Calculated properties

Formula & Symmetry & System & Method & Remark & Result \\
\hline
low-density a-InGaZnO4 model with ρ = 5.24 g·cm⁻³ & - & O atom (of those within 4 Å) whose 1s level changes most at an O vacancy holding one H (charge -1; with two electrons trapped on metals) & r²SCAN ΔSCF & not checked against measurements; a learned potential made the glass; without the cell's charged background, about 0.2 eV higher per unit of positive charge; some sites may ionize in a larger cell; some sites include a lasting rearrangement of the glass; most sites are probably less stable than at charge +1 & O 1s BE shift vs. the defect-free film's O mean (average of 24 sites) -0.25 eV; O 1s core-level binding energy shift relative to the O average in the defect-free film (minimum over 24 sites) -1.00 eV; O 1s core-level binding energy shift relative to the O average in the defect-free film (maximum over 24 sites) 0.45 eV; average O 1s BE shift for the 3 sites with 2 Ga and 1 Zn nearest neighbors (vs. the O mean in the defect-free film) -0.26 eV; average O 1s BE shift for the 3 sites with 2 In and 1 Ga nearest neighbors (vs. the O mean in the defect-free film) -0.20 eV; average O 1s BE shift for the 3 sites with 1 In and 2 Ga nearest neighbors (vs. the O mean in the defect-free film) -0.26 eV \\
F adsorbed on clean InP(110), coverage 10.9 nm⁻² & - & removal of one surface atom as PF3(g), cell area 1.47 nm² & RPBE//r²SCAN+rVV10 & not checked against measurements; a rebuilt layer, which a real surface needn't reach; an upper bound & ΔE_removal at the most favorable site found, with any ligands drawn from the surface 0.47 eV \\
Hf0.5Zr0.5O2:(Al,W) in the polar Pca2₁ phase, on 6.25% and 3.12% of cation sites respectively & - & stress-free, Zr15Hf14Al2WO64 SQS supercell, one configuration & DFT-r2SCAN & not checked against measurements; uncertain, as one strain is very soft & Hill-averaged bulk modulus 172 GPa; GH 89 GPa \\
HNMe2 adsorbed on Si0.5Ge0.5(100), with OH on each dimer's Si and H on its Ge, on alternate sides of the row & - & coverage 0.82 per nm², intact & rev-vdW-DF2//r²SCAN+rVV10 & not checked against measurements; one random arrangement of the alloy & adsorption energy (negative if bound) -0.81 eV \\
N(Si)2 dangling-bond defect near the Si(001)/Si2N2O interface & - & 0.9 Å into the amorphous Si2N2O from interface 1, total charge 0, reaction: N-H → bare N + H in a nearby bond & DFT-r2SCAN & one path at one site in one model; the bonds that change differ from those named; not checked against measurements & energy of the initial state relative to the neutral passivated site alone 0.28 eV; energy of the transition state relative to the neutral passivated site alone 2.72 eV; energy of the final state relative to the neutral passivated site alone 0.82 eV \\
SiHMe3 adsorbed on Si(110), with one H on each top Si atom & - & molecular adsorption, coverage 0.80 nm⁻² & ωB97M-V//r²SCAN+rVV10 & not checked against measurements & adsorption energy (negative if bound) -0.33 eV \\
gaseous IrMe(CO)3⁺ & - & doublet, cation of: tricarbonyl(methyl)iridium & ωB97X-D3(BJ) & - & minimum Hirshfeld spin population of an individual coordinated CO 0.00; maximum Hirshfeld spin population on a single CO ligand 0.01 \\
alpha-quartz GeO2 & P3121 & In on Ge's site & DFT-HSE06 & - & shortest In–O separation, defect charge +3 1.96 Å; off-centre displacement of the In atom at charge +3 2.04 Å; shortest In–O separation, defect charge -1 2.01 Å; off-centre displacement of the In atom at charge -1 0.15 Å \\
α-cristobalite SiO2(101) surface with 4.9 single silanol groups per nm² & - & band of the O-H stretch of OH bonded to Si (2 modes per cell) at the reacting site before the step O-H* + Si(nPr)Cl3 → O-Si(nPr)Cl2* + HCl, simulation cell of 1.6 nm² & DFT-PBEsol & not checked against measurements; rough, from few k-points & IIR per cell (in-plane, x + y) 800 km/mol \\
oxygen-deficient Al-doped rutile TiO2 (2 Ti-site Al and 1 O vacancy in 8 f.u.) & - & (110) film held at 50% of the full epitaxial strain for a SnO2 substrate, most favorable configuration found, Cm (No. 8), ideal rutile coordinate system with a ≤ b & DFT (LDA) & the same calculation in PBEsol on the r2SCAN+rVV10 structure missed its lab check & optical dielectric constant along the a axis 5.78; ε∞ (E ∥ b) 5.78; optical dielectric constant along the c axis 6.14 \\
the gas-phase dissociative ionization e⁻ + SiH2(NSi2H6) → SiH2 + NSi2H6⁺ (rearranged) + 2 e⁻ & - & - & PBE0-D3(BJ)//ωB97X-D3(BJ) & not checked against measurements & thermochemical onset at 0 K 9.67 eV \\
monoclinic HfO2 & P21/c & Ru(Hf), charge 0, spin 1, about C1 symmetry, nucleus: Hf with 7 O at 2.04 to 2.22 Å, 3.16 Å from the atom with the most spin & PBEsol on HSE06 geometries & - & integrated spin magnetization in the atom's Voronoi volume 0.003 electrons \\
amorphous In-Ga-Zn oxide (In:Ga:Zn = 5:1:6) & - & O atom (bonded to 1 In, 1 Ga and 1 Zn; 2.75 Å from the defect) at interstitial H (charge +1; as a hydroxyl; nearest metals Zn at 2.5 Å, Zn at 2.6 Å, In at 2.6 Å, In at 2.6 Å and In at 2.8 Å) & DFT-r2SCAN & not checked against measurements; a learned potential made the glass; without the cell's charged background, about 0.2 eV higher per unit of positive charge; with the core hole its sign may differ & O 1s binding energy shift without final-state effects, relative to the O average in the defect-free film 0.48 eV; initial-state ΔBE(O 1s) vs. the same atom without the defect 0.04 eV \\
clean (001) face of TiSi2 in the C54 structure & - & F atom (bonded to Si, and to Ti of the surface; one of 2 alike) of intact adsorbed SiF4, coverage 0.64 × 10¹⁴ cm⁻² & r²SCAN ΔSCF on r²SCAN+rVV10 geometries & not checked against measurements; the thin slab distorts; the surface is metastable, as it has a lower form; a bond of the surface opens & F 1s BE shift (after adding the work function of the surface without adsorbates, reference: F attached to Si in SiF4 vapor) -4.99 eV; F 1s XPS shift due to initial-state effects, relative to Si-bound F in SiF4 vapor, after adding the work function of the surface without adsorbate -1.24 eV; final-state relaxation contribution to the F 1s chemical shift from fluorine bonded to silicon in the free SiF4 molecule, vacuum-referenced by adding the adsorbate-free surface's work function -3.75 eV \\
reaction NH* + O* → OH* + N* on Mo/Si-terminated tetragonal MoSi2(110) & - & - & harmonic transition-state theory on optB88-vdW//rev-vdW-DF2 & the same calculation in rev-vdW-DF2 missed its lab check on barriers & common logarithm of the rate constant of the forward reaction in s⁻¹ per site, at 200 °C and unit coverages 0.7; common logarithm of the rate constant of the forward reaction in s⁻¹ per site, at 300 °C and unit coverages 2.8; common logarithm of the rate constant of the forward reaction in s⁻¹ per site, at 400 °C and unit coverages 4.2; log10 of the backward rate constant in site⁻¹ s⁻¹ at 300 °C and unit coverages 7.5 \\
the aqueous oxidation of the Ge-Si bond of GeH(GeH3)2-SiH3 (a cluster model of SiGe) by H2O2 & - & 3 further explicit waters, etchant at 1 mol/L, multistep oxidation & ωB97M-V/SMD//B3LYP-D4 & this method missed its lab check & relative Gibbs energy of the pre-reactive complex (25 °C, separated reactants as zero) 28.6 kJ mol⁻¹; ΔG_TS1 vs. isolated reactants (Si–O bond making plus 2 H transfers, T = 25 °C) 106.6 kJ mol⁻¹; free energy of the intermediate before bond cleavage with respect to the isolated reactants at 25 °C 101.2 kJ mol⁻¹; Gibbs energy of the second transition state relative to the separated reactants (Ge-O forms, Ge-Si breaks, O-O breaks and 2 H transfers, 25 °C) 131.6 kJ/mol; free energy of the product complex with respect to the isolated reactants at 25 °C -393.4 kJ mol⁻¹ \\
Ge–O bond cleavage in Ge(OH)3-OSi(OH)3 (a cluster model of SiGe oxide) by H3PO4 in aqueous solution & - & 3 additional explicit H₂O, etchant at 1 mol L⁻¹, associative reaction path & PBE0-D3(BJ)/SMD//B3LYP-D4 & this method missed its lab check & relative Gibbs energy of the pre-reactive complex (25 °C, separated reactants as zero) -8.5 kJ mol⁻¹; ΔG_TS1 relative to the sum of the isolated reactants (Ge–O bond making, T = 25 °C) 28.9 kJ mol⁻¹; Gibbs free energy of the first intermediate (adduct) relative to the separated reactants at 25 °C 14.6 kJ mol⁻¹; G(TS2) − G(separated reactants) for H transfer at 25 °C 33.0 kJ mol⁻¹; Gibbs free energy of the second intermediate (adduct) relative to the separated reactants at 25 °C 34.1 kJ mol⁻¹; ΔG‡ for Ge-O bond cleavage via TS3 measured from the separated reactants at 25 °C 37.1 kJ mol⁻¹ \\
AlN(0001) surface terminated by NH2 on three quarters of the top Al and by NH3 on the remaining quarter & - & dichlorobis(cyclopentadienyl)hafnium adsorbed, supercell area of 1.00 nm² & HSE06-D3(BJ)//r²SCAN+rVV10 & not checked against measurements; the polar slab has an unscreened field & molecular adsorption energy (negative if bound) -0.82 eV \\
non-polar orthorhombic (Pbcn) HfO2 with Y on 6.25% of the cation sites and Ta on 6.25% of the cation sites & - & stress-free, one quasi-random Hf28Y2Ta2O64 cell & HSE06 on r²SCAN+rVV10 geometries & not checked against measurements & HOMO offset relative to the polar orthorhombic Pca2_1 phase, with levels aligned at the anions -0.36 eV; E_CBM − E_CBM(polar Pca21 phase), aligned at the anions 0.16 eV \\
GaN & - & Fe(Ga)–V(Ga), charge -2, spin 3, about C1 symmetry, nucleus: N with 3 Ga at 1.92 to 1.93 Å, 3.88 Å from the atom with the most spin & DFT-HSE06 & - & isotropic hyperfine parameter A_iso of ¹⁴N 6.27 MHz; ¹⁴N anisotropic hyperfine constant b (A∥ = a + 2b) 6.47 MHz; ¹⁴N quadrupole coupling constant e²qQ/h 4.16 MHz; η_EFG 0.03; integrated spin magnetization in the atom's Voronoi volume 0.853 electrons; s-projected spin magnetization within the atom's PAW sphere 0.024 electrons \\
gas-phase reaction ZnMe(OH) → Zn(OH) + Me & - & - & PBE0-D3(BJ) & - & d(Zn-C) to the leaving ligand in the reactant 1.905 Å; total Wiberg-Mayer bond order to the leaving ligand 0.67; relaxed force constant of the dissociating bond 245 N/m; QTAIM charge of the leaving ligand in the reactant -0.34 e; non-ZPE-corrected dissociation energy to fragments in their unrelaxed geometries 356 kJ mol⁻¹ \\
amorphous In-Ga-Zn oxide (In:Ga:Zn = 1:3:6) & - & Zn atom (bonded to 5 O; 3.68 Å from the defect) at an O vacancy holding one H (charge -1; as H on metal; the missing O was bonded to 1 In, 1 Ga and 2 Zn; nearest metals Ga at 1.9 Å, Zn at 2.0 Å, Zn at 2.3 Å, In at 2.9 Å and Zn at 3.5 Å) & HSE06 on r²SCAN geometries & such values missed their lab check; a learned potential made the glass; it may ionize in a larger cell; metals trap two of the electrons, and in HSE06 such forms are almost never as stable as charge +1; the sign means little, as η is near 1 & ⁶⁷Zn quadrupole coupling constant (C_Q) 7.3 MHz \\
gas-phase reaction P(NEtMe)3 + H2O → P(NEtMe)2(OH) + HNEtMe & - & - & CCSD(T)//PBE0-D3(BJ) & not checked against measurements; the barrier from the reactants' complex may be much higher & single-step enthalpy barrier at 298 K from separated reactants 129.6 kJ mol⁻¹ \\
bare α-Al2O3(0001) & - & Cl atom (bonded to Si; one of 2 alike) of intact adsorbed SiHCl3, coverage 0.73 per nm² & PBEsol ΔSCF on r²SCAN+rVV10 geometries & not checked against measurements; at best metastable, as a reacted form is lower; a bond of the surface opens & Cl 2p3/2 core-level shift (CLS) from the line of Cl bound to Si in gas-phase SiHCl3 -1.53 eV \\